Calculated properties

| Formula | Symmetry | System | Functional | Remark | Result |
|---|---|---|---|---|---|
| Si3≡C• + CH₃ near the polar-face SiO₂/4H-SiC interface | - | 0.9 Å into the 4H-SiC from its (000-1) carbon-face interface with SiO₂ (interface 2) | HSE06 | one site in one model; its depth differs with its charge | total spin magnetic moment (q = 0) 0.00 μ_B |
| O vacancy adjacent to the Si(001)/SiO₂ interface in model 2 | - | distance from interface 1 into the amorphous SiO₂: 5.2 Å | HISS | one site in one model; one charge is only metastable; the same calculation in HSE06 missed its lab check | (+2/0) charge transition level above the Si VBM -0.38 eV; (+1/0) charge transition level above the Si VBM -1.43 eV |
| magnesium zinc selenide (MgZn₇Se₈) | F-43m | Bi_Se defect, site 16e of an ordered alloy, 4 Zn neighbours, ⟨d⟩ = 2.47 Å | r²SCAN | this charge state isn't settled | Bader charge on Bi for defect charge state q = +2 0.14 e |
| amorphous 10:1:1 indium-gallium-zinc oxide | - | O atom (bonded to 3 In; 3.91 Å from the defect) at an O vacancy holding one H (charge -1; as H on metal; the missing O was bonded to 3 In and 1 Ga; nearest metals In at 1.8 Å, Ga at 1.9 Å, In at 2.4 Å, In at 2.8 Å and In at 3.4 Å) | r²SCAN | such values missed their lab check; a learned potential made the glass; it may ionize in a larger cell; metals trap two of the electrons, and in HSE06 such forms are almost never as stable as charge +1 | C_Q (e²qQ/h) of ¹⁷O 5.31 MHz; electric field gradient asymmetry parameter 0.40 |